Computed values

formula, symmetry, case, theory, length of lattice vector a [angstrom], c lattice constant [angstrom], ⟨d⟩ from the doped site to its 14 NNs [angstrom], per-atom volume change ΔV/V_0 [%]
Ti2VFe, P4/mmm, "Mn substituting for V, 1 in 8", DFT (r2SCAN), 2.956, 6.303, 2.829, -0.956